First-principles data

## ordered Ta0.5Nb0.5N (space group Imm2, no. 44)
DFT-HSE06 results
computed band-gap energy: 0.81 eV

## La2Pd2SiAs (space group P-6m2, no. 187), (11-20) face, 10.7 Å thick film
r2SCAN+SOC results
computed band-gap energy: 0.00 eV

## wurtzite-stannite copper zinc germanium sulfide, Cd_Cu defect, site fraction 1/8
DFT-HSE06 results
remark: doubtful: it includes the strain energy of another functional's geometry
substitution energy E_sub: 1.32 eV

## MgCdZnTe3 (space group Imm2, no. 44)
r2SCAN+rVV10 results
atomic volume: 32.0 Å³/atom